DFT results

According to HSE12s, Pt2CuAl2 (#156) (on the lattice of Ni2CuAl2) has a theoretical E_gap of 0.00 eV.